Within r2SCAN meta-GGA, an O atom (bonded to 1 In and 3 Zn; 3.56 Å from the defect) at an O vacancy holding one H (charge +1; as H on metal; the missing O was bonded to 1 In and 3 Zn; nearest metals In at 1.9 Å, Zn at 2.0 Å, Zn at 2.0 Å, Zn at 2.3 Å and Zn at 3.4 Å) in In-Zn-O in the amorphous phase (In:Zn at. ratio 1:3) (remark: such values missed their lab check; a learned potential made the glass; includes a lasting rearrangement of the glass) is found to have a nuclear quadrupole coupling constant C_Q of ¹⁷O of 4.22 MHz and an EFG asymmetry parameter η of 0.38.